Computed values

interstitial-type C defect near the boundary of non-crystalline Al2O3 on non-crystalline InGaZn4O7, a-Al2O3, distance to interface 2 = 2.0 Å, q = +2: bonds to 1 Al + 2 O, q = 0: bonds to 2 Al + 1 O by HSE06 hybrid DFT (remark: one site in one model; shallow levels aren't counted; includes a wider rearrangement of the stack) -> stable charge state q for any EF in the a-InGaZn4O7 gap 2 e
W on Zn's site near the interface of amorphous HfO2 on amorphous InGaZn4O7, 0.3 Å into the amorphous HfO2 from interface 1 by TASK (remark: one site in one model; shallow levels aren't counted; includes a wider rearrangement of the stack) -> stable charge state q for any EF in the a-InGaZn4O7 gap 4 e